DFT results

[rVV10] cobalt dichloride, 2D slab: magnetic moment per atom = 1.00 μB/atom
[DFT-LDA] Sn2NiCo (space group Pmm2): magnetic moment per atom = 0.07 μB/atom